First-principles data

SnGeSi (P3m1), Tl substituting for Sn (next to 4 Ge), 1 in 8 by DFT (PBEsol) => near-Fermi-level density of states (DOS, window half-width ≈ 0.4 eV) 0.147 states/eV per atom
orthorhombic Al7 Pt1 Ti4 (Pmmm) by DFT (PBE) => near-Fermi-level density of states (DOS, window half-width ≈ 0.4 eV) 0.574 states/eV per atom
cubic Cs2 Cu1 F6 (Fm-3m), Rb substitutional on Cs (Rb_Cs), 12.5% Rb doping by DFT (PBEsol) (remark: doubtful: the average over energy may be far from the value at the Fermi level itself, and can even change the other way) => near-Fermi-level density of states (DOS, window half-width ≈ 0.4 eV) 0.341 states/eV per atom, degree of spin polarisation around EF 81.08 %
In3AsSb2 (P3m1), Se substituting for As, 1 in 4 by PBEsol+D3(BJ) => near-Fermi-level density of states (DOS, window half-width ≈ 0.4 eV) 0.119 states/eV per atom
monoclinic Nb2 O8 V1 W1 (P2/m), F substitutional on O (F_O) (next to 2 Nb and 1 W), 1 in every 16 substituted by RPBE => near-Fermi-level density of states (DOS, window half-width ≈ 0.4 eV) 0.465 states/eV per atom, degree of spin polarisation around EF 25.41 %, total spin magnetic moment of the cell 2.738 μ_B, largest local magnetic moment (spin contribution) 1.211 μ_B
orthorhombic Hf1 N3 Nb1 Ti1 (Imm2) by DFT (PBEsol) => near-Fermi-level density of states (DOS, window half-width ≈ 0.4 eV) 0.376 states/eV per atom
cubic Hf1 Ti1 W4 (F-43m) by r2SCAN meta-GGA => near-Fermi-level density of states (DOS, window half-width ≈ 0.4 eV) 0.441 states/eV per atom
rhombohedral C1 Si1 V2 (R-3m), N substitutional on C (N_C), 25% N doping by LDA (VWN) => near-Fermi-level density of states (DOS, window half-width ≈ 0.4 eV) 0.938 states/eV per atom
hexagonal As1 Bi1 Hf3 P1 Ru3 (P-6) by DFT (PBEsol) => near-Fermi-level density of states (DOS, window half-width ≈ 0.4 eV) 0.492 states/eV per atom, energy relative to the composition-weighted average of Hf3Ru3BiAs2 and Hf3Ru3BiP2 in their P3 forms -10.16 meV atom⁻¹
cubic Sr1 Zn13 (Fm-3c) by DFT (PBE) => near-Fermi-level density of states (DOS, window half-width ≈ 0.4 eV) 0.145 states/eV per atom
orthorhombic C4 Nb1 Ta3 (Cmmm), neutral Nb on the Ta site (Nb_Ta) (site 1 of 2), supercell size: 32 atoms by optB88-vdW => near-Fermi-level density of states (DOS, window half-width ≈ 0.4 eV) 0.330 states/eV per atom
hexagonal Hf5 Zr1 (P-6m2), Ta substitutional on Hf (Ta_Hf) (site 2 of 3), 1 in every 20 substituted by r2SCAN meta-GGA => near-Fermi-level density of states (DOS, window half-width ≈ 0.4 eV) 0.832 states/eV per atom